DFT results

Compound, Symmetry, Functional, Result
NdNiAl4, Cmcm, r²SCAN, ħω_p 4.18 eV; r.m.s. Fermi speed 5.89 ×10⁵ m/s; product of resistivity and mean free path 18.1 ×10⁻¹⁶ Ω m²; minimum unscreened plasma frequency 3.17 eV; maximum plasma frequency 4.92 eV; ρ0λ along the best axis 13.0 ×10⁻¹⁶ Ω m²
Ba8In3, P-1, r²SCAN, Ba–In nearest-neighbor distance 3.56 Å
C8H8Br2, P21/c, r²SCAN+rVV10, formation enthalpy -0.06 eV/atom
NaYbP2S6, P-1, r²SCAN, net spin moment 0.10 μB per atom
TlAg2CaCl8, P2/m, r²SCAN+rVV10, E_above_hull 31 meV per atom; cohesive energy (E_coh) 3.03 eV/atom; density 4.01 g cm⁻³; DFT+SOC formation energy -1.242 eV/atom
LaNi9Ge2, I41/amd, r²SCAN, formation enthalpy -0.29 eV/atom
C6H15Cl3N3P3, P-1, r²SCAN+rVV10, formation enthalpy -0.28 eV/atom
Ba4AgSn3O12, Im-3m, r²SCAN, volume 14.2 Å^3/atom
Li5Mn3O8, P1, r²SCAN+U, net spin moment 0.00 μB per atom
La3PtCu3, Imm2, r²SCAN, width of the hyperbolic region 0.00 eV; average interband ε₂ between 800 and 2500 nm 44
Ni3Pt4Zn, I4/mmm, r²SCAN, net magnetization 0.41 T; degree of spin polarisation at the Fermi energy -52 %
CaRhIrAl2, P4/nmm, r²SCAN, width of the hyperbolic region 0.00 eV; average interband ε₂ between 800 and 2500 nm 37